Simulation summary

compound	theory	remark	result
tetragonal TiAl(110)/tetragonal CdSnAs₂(100) interface	r²SCAN+rVV10	this method failed a lab check: work of separation	work of separation 1.71 J/m²
TaN(101̄0) (P6̄m2)/cubic Cs₂TeCl₆(100) interface	r²SCAN+rVV10	this method failed a lab check: work of separation	work of separation 0.19 J/m²
CaF2-type NiSi₂(111)/tetragonal AgAuF₄(112) interface	r²SCAN+rVV10	this method failed a lab check: work of separation	work of separation 3.13 J/m²
F-43m CdS(110) on F-43m GaSb(110)	r²SCAN+rVV10	-	work of separation 1.19 J/m²; shortest distance across 2.36 Å; interface dipole 0.20 eV
tetragonal PtS(101)/rhombohedral CdCN₂(011̄2) interface	r²SCAN+rVV10	-	work of separation 0.84 J/m²; shortest distance across 2.21 Å; interface dipole 1.21 eV
RuAl(110) on ReB2(11−20) (rhenium diboride structure)	r²SCAN+rVV10	-	work of separation 5.25 J/m²; work of adhesion (at most twice the metal's surface energy) 5.25 J/m²; contact angle 19 degrees; spacing 1.90 Å
orthorhombic ZnAs(001)/orthorhombic BiTaO₄(010) interface	r²SCAN+rVV10	-	work of separation 0.30 J/m²; shortest distance across 3.01 Å; interface dipole 0.50 eV
hexagonal C(0001)/tetragonal Pd₄Se(001) interface	r²SCAN+rVV10	-	work of separation 0.85 J/m²; shortest distance across 2.30 Å; contact potential -0.23 eV
orthorhombic BaCO₃(101)/tetragonal Ba₂HfS₄(001) interface	r²SCAN+rVV10	-	work of separation 0.47 J/m²; shortest distance across 2.72 Å; interface dipole -0.68 eV
monoclinic As₂Te₃(201)/tetragonal Ba₂ZnN₂(110) interface	r²SCAN+rVV10	-	work of separation 0.43 J/m²; shortest distance across 2.98 Å; interface dipole 1.33 eV
chalcopyrite AgInTe₂(001)/zinc-blende AgI(100) interface, lattice match 2	r²SCAN+rVV10	-	work of separation 0.94 J/m²; shortest distance across 2.71 Å; interface dipole -0.39 eV
cubic YSe(100)/tetragonal TiAl₃(001) interface	r²SCAN+rVV10	-	work of separation 1.58 J/m²; shortest distance across 2.63 Å; contact potential -1.59 eV